Simulation summary

We ran HSE12 on C₃H₉IGe (P2₁/m, monoclinic) and found that its calculated bandgap energy is 5.49 eV.